{"compound": "Mg2In3MnS8", "space_group": "#166", "method": "SevenNet-l3i5 (machine-learned potential)", "formation energy [eV per atom]": -0.8}
{"compound": "Au3AgIn3Sb2", "space_group": "#20", "method": "LDA", "remark": "doubtful: it includes the strain energy of another functional's geometry", "formation energy [eV per atom]": -0.1}
{"compound": "PAs3Te6", "space_group": "P21/m", "method": "LDA", "remark": "doubtful: it includes the strain energy of another functional's geometry", "formation energy [eV per atom]": 0.1}
{"compound": "SrMg2Ag2", "space_group": "#139", "method": "MS-PBEl", "formation energy [eV per atom]": -0.3}
{"compound": "Cd5Hg3Se6Te2", "space_group": "#160", "method": "r²SCAN+D3(BJ)", "formation energy [eV per atom]": -0.5}
{"compound": "Ba2CdB2O6", "space_group": "#166", "method": "SOGGA", "formation energy [eV per atom]": -2.5}
{"compound": "Sc2Fe2Al", "space_group": "Immm", "method": "PET-OMat-S (machine-learned potential)", "formation energy [eV per atom]": -0.3}
{"compound": "ScTi3P2", "space_group": "#107", "method": "PBEsol", "formation energy [eV per atom]": -1.2}